First-principles data

Q: What does DFT-r2SCAN give for B in an interstitial position (B_i) in Ta2N (P-31m) (another low site, B next to 6 Ta and 1 N, host N displaced off the lattice sites, 2.09 Å from the nearest ideal Ta site) (remark: not checked against measurements; the lowest interstitial has a host atom off its site, which may take a high barrier to reach)?
A: The relative energy (above r2SCAN's most stable site, which has B next to 6 Ta, host N displaced off the lattice sites; without zero-point energy) is 0.08 eV.

Task: estimate the RPBE on rescaled r2SCAN geometries result for P in an interstitial position (P_i) in TiSi2 (Fddd) (another low site, P takes a site of Si and pushes that atom out, P next to 5 Ti and 6 Si, host Si displaced off the lattice sites, 0.00 Å from the nearest ideal Si site) (remark: not checked against measurements; the lowest interstitial has a host atom off its site, which may take a high barrier to reach).
Answer: relative energy (above r2SCAN's most stable site, which has P next to 5 Ti and 9 Si, host Si displaced off the lattice sites; without zero-point energy) 0.00 eV